r2SCAN run on Zn₄SeS₂Te (space group I4̄, #82), (100)-plane biaxial strain: -2% finished: E_strained − E_unstrained = 4.930 meV/atom, average in-plane stress (tensile positive) = -1.804 GPa
optB88-vdW run on LaMgPtGe2 (space group I-4m2) finished: heat of formation = -0.84 eV per atom